First-principles data

Calculations on a neutral vacancy on the selenium sublattice (V_Se) in monoclinic Cu2HgS2Se2Sn [C2, No. 5] with r2SCAN yield a change in net magnetic moment per vacancy of 0.00 μB.
With r2SCAN, we obtain for monoclinic Ge2O10Pb3 [C2/m, No. 12] a density of 8.55 g/cm³, an E_hull (compound itself excluded from the hull) of 15 meV/atom and a cohesive energy per atom of 4.28 eV per atom.
Calculations on tetragonal AgCdLiO4Si [I-4, No. 82] with HSE06 yield a calculated smallest direct gap of 3.20 eV.
With PET-MAD corrected by r2SCAN, we obtain for monoclinic GeKNa3Nb2O12Te [C2/m, No. 12] (temperature: 1200) a thermal expansion anisotropy (α_max − α_min along the cell axes) from 300 K to 1200 K in MD with a DFT-corrected potential of 7.2 ppm/K.
Calculations on trigonal GeTe5Zn4(11-20) surface [P3m1, No. 156] with r2SCAN+rVV10 yield an IP of 5.16 eV.
With r2SCAN+rVV10, we obtain for Rb2Ca3Si4Te4O24 [R-3] an enthalpy of formation of -2.25 eV per atom.
With r2SCAN, we obtain for triclinic IrNbO32Sr16Ti6 [P-1, No. 2] an ε_elec from r2SCAN of 4.85.
With r2SCAN, we obtain for monoclinic Al2O9Sc4 [P2_1/c, No. 14] an electron self-trapping energy of 0.77 eV, a self-trapped electron level depth of 1.79 eV and a Sc-centered electron polaron level depth of 1.79 eV.
Calculations on monoclinic O7V3 [Cc, No. 9] with r2SCAN+rVV10 yield a largest atomic magnetic moment of 0.72 μB, a volume magnetization μ0M of 0.12 T and an energy advantage of parallel spin alignment over the best alternative arrangement of 1 meV per magnetic atom.
Calculations on monoclinic Mn3O8P2 [P2_1/c, No. 14] with HSE06 yield a calculated smallest direct gap of 4.89 eV, a density of 3.66 g/cm³ and an E_hull (compound itself excluded from the hull) of -29 meV/atom. As measured, Mn3O8P2 (phase not stated) has a density of 3.798 g/cm³ (X-ray cell).
Calculations on cubic AsB4P3(331) surface [P-43m, No. 215] with r2SCAN+rVV10 (remark: may be polar) yield a surface energy γ of 2.43 J m⁻².
Calculations on monoclinic Au16C18PSiZr36 [Pm, No. 6] with r2SCAN yield an enthalpy of formation of -0.78 eV per atom.
With HSE06+D3, we obtain for orthorhombic BaCsKO2 [P2_12_12_1, No. 19] an enthalpy of formation of -1.74 eV per atom.
With HSE06, we obtain for orthorhombic FIn [Cmcm, No. 63] a calculated bandgap of 1.23 eV.
Calculations on trigonal CsSc2Si2Te2 [P-3m1, No. 164] with r2SCAN yield a density of 4.75 g/cm³, a cohesive energy per atom of 4.17 eV per atom and a density of states at the Fermi level of 0.204 per eV per atom.
With r2SCAN, we obtain for BiReO4 [Cmcm] a density of 9.55 g/cm³, an E_hull (compound itself excluded from the hull) of -3 meV/atom and a density of states at the Fermi level of 0.18 per eV per atom.
Calculations on Y3Si6N11 [P4bm] with HSE06 yield a calculated bandgap of 4.31 eV.
With r2SCAN, we obtain for La3CSb [Pnma] a total magnetic moment per atom of 0.00 μ_B/atom.
With r2SCAN, we obtain for the (0001) surface of NiAs2O6 [P-31m] a surface energy γ of 0.90 J m⁻².
With r2SCAN, we obtain for rhombohedral AlGaNi8 [R-3m, No. 166] a cohesive energy per atom of 4.62 eV per atom and a density of states at the Fermi level of 0.835 per eV per atom.
With r2SCAN, we obtain for tetragonal AcCoSi3 [I4mm, No. 107] a bulk modulus B0 of 112 GPa.
Calculations on ThZnAsN [P4/nmm] with r2SCANh yield a calculated smallest direct gap of 1.18 eV, a calculated E_gap with SO coupling of 1.04 eV, a density of 8.47 g/cm³ and an E_hull (compound itself excluded from the hull) of -162 meV/atom.
With r2SCAN, we obtain for rhombohedral N10Si2Ta2Ti5(0001) surface [R-3m, No. 166] an E_vac − EF of 4.73 eV.
Calculations on orthorhombic AgRbSe2TeZr(130) surface [Cmcm, No. 63] with r2SCAN+rVV10 yield a surface energy γ of 0.40 J m⁻².